Calculated properties

## c-In2O3, oxygen–indium divacancy (VO–VIn), charge 0, spin 1/2, on the In site with 6 O at a mean 2.19 Å, about C1 symmetry, nucleus: In with 6 O at 2.05 to 2.28 Å, 2.28 Å from the atom with the most spin
PBEsol on HSE06 geometries results
remark: this charge is never the stable one; the isotropic part lacks core polarization
¹¹⁵In isotropic hyperfine constant: -69.6 MHz
¹¹⁵In dipolar hyperfine coupling T (A∥ = A_iso + 2T): -1.96 MHz

## InGaZnO4 (P2/m), Mg on Zn's site next to interstitial F, Ga and Zn ordered in rows, charge 0, spin 1/2, about C1 symmetry, nucleus: In with 6 O at 2.16 to 2.23 Å, 5.09 Å from the atom with the most spin
DD-PBE0 on HSE06 geometries results
remark: a lower, rearranged state exists; the isotropic part lacks core polarization
¹¹⁵In isotropic hyperfine constant: -6.46 MHz
¹¹⁵In dipolar hyperfine coupling T (A∥ = A_iso + 2T): -0.14 MHz